First-principles data

At the AM05 level, the Y-Hf-Ru compound YHfRu2 (P4/mmm) shows a volume of 17.7 Å³ per atom.

At the SevenNet-0 (machine-learned potential) level, Al2B3N3P2 (Cm) (under 20 GPa pressure) shows a volume of 8.7 Å³ per atom.